Calculated properties

crystal & symmetry & case & theory & remark & result \\
\hline
solid Pb(C9H10NS2)2 (C9H10NS2 has SMILES CN(Cc1ccccc1)C(=S)[S-]) & - & molecular crystal, space group P2/c, 2 formula units per primitive cell & r2SCAN-D4//rev-vdW-DF2 & the same calculation in rev-vdW-DF2 missed its lab check on differences between like compounds; melting and decomposition are ignored; this method overstates metal-organics' vapor pressures, on average over tenfold & log10 of the 25 °C saturation vapor pressure in Pa -13.8; log10 of the 275 °C saturation vapor pressure in Pa 1.3; log10 of the 325 °C saturation vapor pressure in Pa 2.8; log10 of the 375 °C saturation vapor pressure in Pa 4.1; equilibrium sublimation temperature at p = 1 Torr 573 K \\
near-interface Hf-O bond in monoclinic HfO$_2$(001) on a-SiO$_2$ & - & 0.3 Å into the monoclinic HfO2 from interface 1, total charge 0, reaction: Hf-O + H2S → Hf-SH + H-O & hybrid DFT (HSE06) & one path at one site in one model; not checked against measurements & E$_{TS}$ − E$_{IS}$ 0.72 eV; energy of the transition state relative to the final state 0.55 eV; ΔE$_{rxn}$ 0.17 eV \\
shorted metal-ferroelectric-metal structure of Pca2_1 Hf$_{0.5}$Zr$_{0.5}$O$_2$(001) with Ta-terminated TaN(111) as top and bottom electrodes & - & 8 cation planes thick, ordered alloy, rock-salt TaN strained to fit the film, abrupt single-domain model, polarization counted from cubic fluorite, with 1 O removed for each outermost cation at its top interface, at the top electrode & LDA on r2SCAN+rVV10 geometries & the same calculation in r2SCAN+rVV10 missed its lab check; an electrode reconstructed; includes any change in the interface's bonding & electron barrier change ΔΦ$_n$ upon polarization switching (away from the electrode minus toward it) 0.81 eV \\
Si(100)-(2×1) with a monolayer of hydrogen (one H on every dimerized Si) & - & reaction Si-H* + SiH3Me → Si-SiH2Me* + H2 (ligand exchange on a hydrogen-ended surface), 1.18 nm² cell & transition-state theory on HSE06-D3(BJ)//r2SCAN+rVV10 with a CCSD(T) cluster correction & not checked against measurements; a lower path may exist & log10 of the reaction rate per free site (s⁻¹) from the gas phase at 1 Torr and 100 °C -30.9; log10 of the reaction rate per free site (s⁻¹) from the gas phase at 1 Torr and 200 °C -23.9; log10 of the reaction rate per free site (s⁻¹) from the gas phase at 1 Torr and 300 °C -19.3; log10 of the reaction rate per free site (s⁻¹) from the gas phase at 1 Torr and 400 °C -16.1; log10 k for the surface reaction of the adsorbed reactant (k in s⁻¹, 100 °C) -25.1; log10 k for the surface reaction of the adsorbed reactant (k in s⁻¹, 200 °C) -17.3 \\
aqueous reaction H3PO4 + Ga(OH)2(NHGaCl2(H2O))(H2O) → P(O)(OH)2(OGaCl2(H2O)) + Ga(OH)2(NH2)(H2O) & - & undissociated molecules at 1 mol/L in pure water, no explicit solvent & PBE0-D3(BJ)/SMD//B3LYP-D4 & checked against only a few measurements & free energy of reaction ΔG$_r$ (T = 25 °C) -27.1 kJ/mol \\
wurtzite AlN & - & Li substitutional on Al neighboring a B substitutional on Al, charge -1, spin 1/2, about C1 symmetry, nucleus: B with 4 N at 1.60 to 1.67 Å, part of the defect, 1.6 Å from the atom with the most spin & DD-PBE0 on HSE06 geometries & - & ¹¹B isotropic HFCC -22.5 MHz; axial part b of the boron-11 hyperfine tensor (where A∥ = a + 2b) 2.52 MHz; boron-11 quadrupole coupling constant (QCC) 0.33 MHz; Voronoi atomic spin population ρ -0.013 electrons \\
aqueous cleavage of the Hf-O bond of Hf(OH)3-OTi(OH)3 (a cluster model of doped or mixed HfO2) by F⁻ & - & 3 further explicit waters, etchant at 1 mol/L, a path on which the metal first binds the new group & PBE0-D3(BJ)/SMD//B3LYP-D4 & this method missed its lab check; the metal has fewer neighbors than in many solids, so may react far more easily than its film; the metal may hold too few waters; ωB97M-V's barriers on metals are below measured ones; forms with a further bridge, which can be much lower, were left out & overall free-energy barrier ΔG‡ (25 °C, largest climb from the reactants or any earlier minimum) 63.6 kJ/mol; common logarithm of the transition-state theory (TST) rate per bond per second in 1 molar etchant at 25 °C 1.7 \\
As_Si close to the Si$_4$O$_5$N$_2$–Si(001) interface & - & 1.6 Å into the amorphous Si4O5N2 from interface 2, at a site bonded to 1 N + 3 O & HISS & one site in one model; one charge is only metastable; includes a wider rearrangement of the stack; the same calculation in HSE06 missed its lab check & (0/-1) charge transition level above the Si VBM 1.47 eV \\
β-Ga2O3 & C2/m & N on O's site next to interstitial Li, charge +1, spin 1/2, on the O site with 3 Ga at a mean 1.87 Å, about C1 symmetry, nucleus: O with 3 Ga at 1.84 to 1.96 Å, 2.69 Å from the atom with the most spin & DD-PBE0 on HSE06 geometries & - & a$_{iso}$(¹⁷O) -19.9 MHz; ¹⁷O anisotropic hfi parameter (A∥ − a)/2 -8.64 MHz; ¹⁷O C$_Q$ 5.71 MHz; Voronoi atomic spin population ρ 0.048 electrons \\
Ru(10-10) with 1.1 Cl per nm² on its terrace & - & etch step *RuCl3 + *Cl → RuCl4(g) (the Ru is an adatom, and takes Cl from the terrace), 0.92 nm² cell & r2SCAN+rVV10 & r2SCAN+rVV10's magnetism here may be an artefact & ruthenium-chlorine distance in the transition-state geometry, for the bond that forms 3.23 Å; Ru-Cl separation at the saddle point (bond broken in the reaction) 3.65 Å; lower bound on the magnitude of the transition-state imaginary frequency 59 cm⁻¹ \\
conversion of one adsorbed N$_2$H$_4$ to 2 adsorbed NH$_2$ species on the rhodium (111) surface precovered by CO at an areal density of 9.9 per nm² & - & 1.01 nm² cell & rev-vdW-DF2 & this method missed its lab check on clean surfaces' barriers; any barrier to entering the layer is left out & E$_{TS}$ − E(gas-phase reactant) -0.77 eV \\
amorphous In-Ga-Zn oxide (In:Ga:Zn = 2:1:1) & - & O atom (bonded to 2 In and 1 Zn; 3.95 Å from the defect) at an O vacancy with one H 3.7 Å away (charge -1; as H on metal; the missing O was bonded to 1 In, 1 Ga and 1 Zn; the metals nearest to the vacant site are In at 2.2 Å, In at 2.6 Å, Ga at 3.3 Å, Zn at 3.6 Å and Ga at 3.8 Å) & LAK on r2SCAN geometries & such values missed their lab check; a learned potential made the glass; it may ionize in a larger cell; metals trap two of the electrons, and in HSE06 such forms are almost never as stable as charge +1; includes a lasting rearrangement of the glass & ¹⁷O quadrupole coupling constant (C_Q) 4.69 MHz \\
Si–N bond cleavage in the silicon nitride cluster model Si(NHSiH$_3$)F$_2$-NHSiH$_3$ by two HF molecules in aqueous solution & - & 3 further explicit waters, etchant at 1 mol/L, its parts already together, associative path & ωB97M-V/C-PCM//B3LYP-D4 & this method missed its lab check; the change with temperature is unreliable; ωB97M-V's Si-N barriers are far below those from measured etch rates & common logarithm of the transition-state theory (TST) rate per bond per second with 1 molar pre-associated etchant at 80 °C 2.8 \\
α-Al2O3 & R-3c & Bi on Al's site, charge -1, spin 1/2, about C3 symmetry, nucleus: O with 3 Al at 1.80 to 1.91 Å, 2.6 Å from the atom with the most spin, mean of 3 alike & r2SCAN on HSE06 geometries & - & ¹⁷O C$_Q$ 2.93 MHz; Voronoi atomic spin population ρ 0.060 electrons \\
a CuInP2S6-type monolayer of CuLaP2Se6 & - & relaxed from a polar start, dipole pointing up & HSE06 on r2SCAN+rVV10 geometries & not checked against measurements; another form is lower than the polar one & 2D electric polarization along the upward surface normal 0.140 pC/m; step in the planar-averaged electrostatic potential, upper vacuum minus lower 0.016 V \\
tetragonal PbTiO3 & P4mm & Ir on Ti's site & hybrid DFT (HSE06) & spin-orbit coupling matters here, and is left out; less sure for a partly filled d or f shell; a charge may not be stable; a lower state may be missing; the host's gap is unsure & transition level (-3/-1) above E$_v$ 2.94 eV; transition level (-3/-1) below E$_c$ 0.18 eV \\
non-crystalline In–Ga–Zn oxide with [In]:[Ga]:[Zn] = 1:3:6 & - & O atom (bonded to 3 Ga; to 3 Ga and 1 Zn without the defect; 2.27 Å from the defect) at an O vacancy (charge +2; the missing O was bonded to 1 Ga and 3 Zn; nearest metals Zn at 2.2 Å, Ga at 2.3 Å, Zn at 2.5 Å, Zn at 2.6 Å and Ga at 3.1 Å) & LAK on r2SCAN geometries & such values missed their lab check; a learned potential made the glass; includes a lasting rearrangement of the glass & ¹⁷O quadrupole coupling constant (C_Q) 5.20 MHz \\
bilayer of BiTeCl (Cl-Bi-Te from the bottom) on BiTeCl (Te-Bi-Cl from the bottom) sliding from AbC AbC to AbC BcA stacking & - & sites lettered from the bottom, anions in capitals & r2SCAN+rVV10 & not checked against measurements & in-plane lattice parameter a constrained to the monolayer value 4.247 Å; magnitude of the vacuum-level difference across a freestanding BiTeCl layer on this lattice 0.980 V; interlayer binding energy (in AbC BcA stacking) 12.66 meV/Å²; E$_b$ for sliding from AbC BcA stacking 34.64 meV per unit cell; sliding barrier per area (out of AbC BcA stacking) 2.218 meV/Å²; ΔE$_{slide}$ out of AbC AbC stacking 17.68 meV per unit cell \\
Ga vacancy decorated with H near the interface of an Al$_2$O$_3$ overlayer on GaN(0001) & - & 3.4 Å into the GaN from interface 1, the Ga face, (0001), of GaN against Al2O3 & hybrid DFT (HSE06) & one site in one model & net spin magnetic moment in charge state +1 1 μ_B; nearest-neighbor distance of the H atom, to N, charge state +1 1.024 Å; partial charge of the hydrogen atom from intrinsic atomic orbitals, charge state +1 0.30 e; largest Hirshfeld atomic magnetic moment, on N, in charge state +1 0.74 μ_B \\
pristine Cu(110) slab & - & band of the symmetric Cu-O stretch of O bonded to two Cu and Mo (one mode per cell) at the reacting site after the step MoO2Cl2 → MoO2Cl* + Cl*, 1.1 nm² cell & r2SCAN+rVV10 & the product may have lower forms & average bond length for the stretching mode 2.041 Å; Cartesian harmonic force constant k coupling the two atoms along their bond 2.4 eV/Å²; relative contribution of the named vibration to the band 73 % \\
Ge(111) with one F on each top Ge atom & - & etch step (*Ge)3GeF + H2O(g) → (*Ge)3Ge(OH) + HF(g) (H2O replacing F), 1.25 nm² cell & transition-state theory on HSE06-D3(BJ)//r2SCAN+rVV10 & r2SCAN+rVV10 missed its lab check on barriers & log10 of the reaction rate per free site (s⁻¹) from the gas at 1 Torr and 25 °C -2.6; log10 of the reaction rate per free site (s⁻¹) from the gas at 1 Torr and 250 °C -0.7; log10 of the reaction rate per free site (s⁻¹) from the gas at 1 Torr and 600 °C 0.4; log10 k (k in s⁻¹) at 25 °C, starting from the adsorbed state 0.9; log10 k (k in s⁻¹) at 250 °C, starting from the adsorbed state 5.6; log10 k (k in s⁻¹) at 600 °C, starting from the adsorbed state 8.0 \\
rock salt AlN with Be on 16.7% of the cation sites and Zr on 16.7% of the cation sites & - & stress-free, one quasi-random Al32Be8Zr8N48 cell & DFT (r2SCAN) & the same calculation in r2SCAN+rVV10 missed its lab check & energy referenced to the wurtzite polymorph 276.4 meV per formula unit \\
the reaction Si2H6* → SiH3SiH2* + H* on Si-terminated TaSi2(10-12) precovered with 15.7 F per nm² & - & 1.53 nm² cell & RPBE//rev-vdW-DF2 & the layer has a lower arrangement that the search missed; the surface itself rearranges; counts from the reactant's rearranged layer; the search may have missed a lower arrangement of the layer; may include a further rebuilding of the surface & E$_{TS}$ − E(gas-phase reactant) 1.25 eV \\
amorphous Ga-Zn-O with Ga:Zn = 1:5 & - & O atom (bonded to 1 Ga and 3 Zn; 2.81 Å from the defect) at an O vacancy holding one H (charge +1; as H on metal; the missing O was bonded to 1 Ga and 2 Zn; nearest metals Ga at 1.8 Å, Zn at 1.9 Å, Zn at 2.4 Å, Zn at 3.3 Å and Zn at 3.6 Å) & LAK on r2SCAN geometries & such values missed their lab check; a learned potential made the glass & ¹⁷O quadrupole coupling constant (C_Q) 2.55 MHz \\
the reaction Ir(CH2CHCH2)3* → Ir(CH2CHCH2)2* + CH2CHCH2* on Ir(111) precovered with 7.4 O per nm² & - & 1.61 nm² cell & harmonic transition-state theory on RPBE//rev-vdW-DF2 & may be too fast, as any rise to the separated fragments isn't counted; the reactant is unbound in this method, so this means little & log10 of the forward rate constant in s⁻¹ at 200 °C 5.8; log10 of the forward rate constant in s⁻¹ at 300 °C 7.0; log10 of the forward rate constant in s⁻¹ at 400 °C 7.7 \\
gaseous InCl3(thf) & - & name: trichloro(tetrahydrofuran)indium & binary-encounter-Bethe (BEB) theory on G0W0 levels//ωB97X-D3(BJ) & not checked against measurements & 100 eV total electron ionisation (EI) cross-section 25.3 Å²; 200 eV total electron ionisation (EI) cross-section 20.3 Å²; 500 eV total electron ionisation (EI) cross-section 12.1 Å²; 1000 eV total electron ionisation (EI) cross-section 7.36 Å² \\
amorphous In-Zn-O with In:Zn = 5:1 & - & O atom (bonded to 4 In; to 3 In without the defect; 2.71 Å from the defect) at an O vacancy holding two H (charge 0; as two H on metals; the missing O was bonded to 3 In; nearest metals In at 2.0 Å, In at 2.1 Å, In at 2.2 Å, In at 3.3 Å and Zn at 3.3 Å) & LAK on r2SCAN geometries & such values missed their lab check; a learned potential made the glass & ¹⁷O quadrupole coupling constant (C_Q) -1.42 MHz \\
amorphous In2O3 & - & In atom (with a share of the trapped electrons; neighbours O at 2.09, 2.14, 2.14 and 2.28 Å; nearest metal In at 3.08 Å; 1.81 Å from the defect) at an O vacancy with one H 3.8 Å away (charge -1; as H on metal; the missing O was bonded to 3 In; the metals nearest to the vacant site are In at 1.8 Å, In at 1.9 Å, In at 2.2 Å, In at 3.5 Å and In at 3.5 Å) & HSE06 ΔSCF on r2SCAN geometries & not checked against measurements; a learned potential made the glass; it may ionize in a larger cell; metals trap two of the electrons, and in HSE06 such forms are almost never as stable as charge +1; without the cell's charged background, about 0.2 eV higher per unit of positive charge & In 3d binding energy relative to the average for indium in the defect-free film -0.28 eV \\
alpha-quartz SiO$_2$ & P3$_2$21, #154 & Cu in an interstitial position neighboring a Hf substitutional on Si, charge 0, spin 1/2, about C1 symmetry, nucleus: Cu with 2 O at 2.14 to 2.17 Å and 1 Hf at 2.61 Å, part of the defect and with the most spin & r2SCAN on HSE06 geometries & not checked against measurements; this charge is never the stable one & e²Qq/h for ⁶³Cu 14.7 MHz \\
amorphous Ga-Zn-O with Ga:Zn = 5:1 & - & Ga atom (bonded to 5 O at 1.84 to 2.09 Å), defect-free, quenched sample 8 & DFT (r2SCAN) & such values missed their lab check; a learned potential made the glass & ⁷¹Ga quadrupolar coupling constant C_Q -15.2 MHz; EFG asymmetry parameter η 0.64 \\
amorphous SiO$_2$ sandwiched between TiN(001) electrodes with 1.7 additional O atoms/nm² & - & O atom (bonded to 2 Si at 1.64 to 1.75 Å and 1 Ti at 2.18 Å; 3.3 Å from the defect's centre; 2.1 Å into the amorphous SiO2 from the electrode's outer plane) at F on O's site (2.0 Å into the amorphous SiO2 from the electrode's outer plane) in a stack & r2SCAN ΔSCF & atoms' shifts narrowly missed their lab check; one small model of the interface; the oxide's binding energies are probably too high & O 1s BE (vs. E$_F$, calibrated to one measured line) 532.71 eV \\
IrAl$_3$(01$\bar{1}$2) & P6$_3$/mmc, #194 & Na3As-type structure, 16.0 Å slab, relaxed in the 1×1 cell, cut between atomic planes 0.89 Å apart, with Ir and Al outermost on both sides, for the Al atom 0.52 Å below the outermost atom & DFT (r2SCAN) & - & z − z$_{bulk}$ (z along the outward surface normal) 0.20 Å; in-plane displacement from the bulk position 0.16 Å; QTAIM atomic charge 0.86 e; minimum Al-Al distance 2.676 Å \\